| compound | symmetry | theory | result |
|---|---|---|---|
| K3Li(SeO4)2 | P-3m1 | r²SCAN | average Bader charge of K 0.87 e; average Bader charge of Li 0.94 e; average Bader charge of Se 2.94 e; average Bader charge of O -1.18 e |
| SrPd2Si2 | P4/nmm | r²SCAN | average Bader charge of Sr 1.39 e; average Bader charge of Pd -0.94 e; average Bader charge of Si 0.24 e |
| Sr2MgAu4Zn3 | P-4m2 | r²SCAN | average Bader charge of Sr 1.45 e; average Bader charge of Mg 1.48 e; average Bader charge of Au -1.26 e; average Bader charge of Zn 0.22 e |
| ScAu8Al2 | C2/m | r²SCAN | average Bader charge of Sc 1.72 e; average Bader charge of Au -0.69 e; average Bader charge of Al 1.89 e |
| MgVI6 | R-3m | r2SCAN+U+rVV10 | average Bader charge of Mg 1.67 e; average Bader charge of V 1.50 e; average Bader charge of I -0.53 e |
| AuGaBr5 | C2/c | r2SCAN+rVV10 | average Bader charge of Au 0.46 e; average Bader charge of Ga 1.39 e; average Bader charge of Br -0.37 e |
| NaCu2MnBr6 | C2/c | r2SCAN+U+rVV10 | average Bader charge of Na 0.86 e; average Bader charge of Cu 0.70 e; average Bader charge of Mn 1.36 e; average Bader charge of Br -0.60 e |
| La2AgAl6Si4 | R-3m | r²SCAN | average Bader charge of La 1.44 e; average Bader charge of Ag -3.15 e; average Bader charge of Al 1.68 e; average Bader charge of Si -2.46 e |
| RaSe2 | C2/c | r2SCAN+rVV10 | average Bader charge of Ra 1.50 e; average Bader charge of Se -0.75 e |
| ordered GaSb0.5As0.5 | I-42d | r2SCAN+rVV10 | average Bader charge of Ga 0.56 e; average Bader charge of Sb -0.39 e; average Bader charge of As -0.73 e |
| Sr3Al2HfO8 | P-3m1 | r²SCAN | average Bader charge of Sr 1.62 e; average Bader charge of Al 2.55 e; average Bader charge of Hf 2.69 e; average Bader charge of O -1.58 e |
| La2PdPt3Ge4 | P-4m2 | r²SCAN | average Bader charge of La 1.65 e; average Bader charge of Pd -0.54 e; average Bader charge of Pt -1.19 e; average Bader charge of Ge 0.21 e |